{"compound": "free-standing (110) slab of tetragonal (P42/nmc) HfO2 with 8 cation layers", "system": "3.6 × 3.6 × 5.2 Å cell setting, bare surfaces, lateral lattice parameters relaxed, areas from the unrelaxed slab", "method": "r2SCAN+rVV10", "remark": "not checked against measurements", "mean cation Bader charge in cation layer 1 (counted from the face with the higher vacuum level) [e]": 2.59, "mean cation Bader charge in cation layer 2 (counted from the face with the higher vacuum level) [e]": 2.66, "mean cation Bader charge in cation layer 3 (counted from the face with the higher vacuum level) [e]": 2.67, "mean cation Bader charge in cation layer 4 (counted from the face with the higher vacuum level) [e]": 2.67, "mean cation Bader charge in cation layer 5 (counted from the face with the higher vacuum level) [e]": 2.67, "mean cation Bader charge in cation layer 6 (counted from the face with the higher vacuum level) [e]": 2.67}